According to rev-vdW-DF2, trigonal In2B2N3As (space group P3m1, #156) has a cell volume per atom of 13.4 Å³/atom. According to PBEsol, tetragonal GaCuSiTe4 (space group I-4, #82) (remark: doubtful) has an orientationally averaged electronic relative permittivity ε_r,∞ of 12.54 and a static refractive index n(0) averaged over directions of 3.541. According to SevenNet-0 (machine-learned potential), rhombohedral Nb5CN4 (space group R-3m, #166) (at 10 GPa) has a cell volume per atom of 10.8 Å³/atom. At the PBEsol level, TiV2TaSi4 (space group Pmm2) shows a formation energy per atom of -0.43 eV per atom. At the r2SCAN+SOC level, orthorhombic InZn2Sb2 (space group Fmm2, #42) shows an electronic density of states near the Fermi level (within about 0.2 eV) of 0.302 states/eV per atom and a ΔE relative to P-3m1 of 53.87 meV per atom. According to PET-OMAD-S+D3(BJ) (machine-learned potential), hexagonal AsSeBr (space group P63mc, #186) has a compression modulus of 38 GPa. According to AM05, Ni3CuAl4 (space group Pmmm) has a cell volume per atom of 12.0 Å³/atom. According to HSEsol, cubic SnNi3 (space group Fm-3m, #225) has an electronic density of states near the Fermi level (within about 0.2 eV) of 0.430 states/eV per atom and an average Fermi velocity of 7.713 10⁵ m/s. At the r2SCAN level, tetragonal Pd8W (space group I4/mmm, #139) shows a cell volume per atom of 14.9 Å³/atom. According to PBEsol, rhombohedral Cs3TeO3F3 (space group R3, #146) (remark: without LO-TO splitting) has a highest optical phonon frequency at Γ of 748 cm^-1. At the PBEsol level, trigonal Nb4Si2BC (space group P312, #149) shows a cell volume per atom of 13.9 Å³/atom. According to r2SCAN, hexagonal GaNiZr4N2 (space group P-6m2, #187) (-1.5% isotropic strain within the (0001) plane) has an out-of-plane strain ε_⊥ for the (0001) orientation of 1.495 %. At the r2SCAN level, orthorhombic Al4CO4 (aluminum tetraoxycarbide) (space group Cmc21, #36) shows a conduction-band effective mass of 0.40 m_e. According to mBEEF, tetragonal Ba2FeNbO6 (BFN) (space group P4/mmm, #123) (P4/mmm atomic arrangement with 67% mixed pairs) has a net magnetic moment μ of 0.50 μB/atom. According to r2SCAN, VTaSiC3 (space group P3m1) has an electronic density of states near the Fermi level (within about 0.2 eV) of 0.433 states/eV per atom. At the GLLB-SC level, hexagonal lithium peroxide (space group P63/mmc, #194) shows a conduction-band effective mass of 1.02 m_e.